Calculated properties

lone Zr ad-atom on Ag(100) by r2SCAN+rVV10 => nearest-neighbor Ag distance at the lowest-energy site 2.77 Å, adsorption height at the most stable site, measured from the clean surface's topmost atom 1.75 Å, Bader charge q in the most favorable site 1.07 e, absolute Hirshfeld spin moment of the adatom at its most stable site 1.62 μB